Crystal	Symmetry	System	Functional	Remark	Phonon MFP Λ at κ_cum/κ_L = 50% [nm]
IGZO	R3m	As_In, BTE-RTA at 300 K, ordered configuration, neutral defect density 1 × 10^20 cm^-3	r2SCAN + T-matrix and Boltzmann transport	this method missed its lab check; the real, disordered material conducts heat much less well	210